DFT results

Co$_{2}$Fe$_{3}$Ni$_{3}$ (110) (P4mm, tetragonal), d$_{slab}$ = 3.4 Å / GAM / computed electronic band gap 0.00 eV
Ag$_{5}$Pt$_{6}$ (100) (C2/m, monoclinic), d$_{slab}$ = 22.1 Å / vdW-DF-C09 / computed electronic band gap 0.00 eV
MgNi$_{2}$Zr (Fm-3m, cubic) / HSE06 / computed electronic band gap 0.00 eV
Tl2NiBr4 (P4/mmm) / HSE06 (remark: doubtful: two programs disagree under PBEsol) / computed electronic band gap 2.50 eV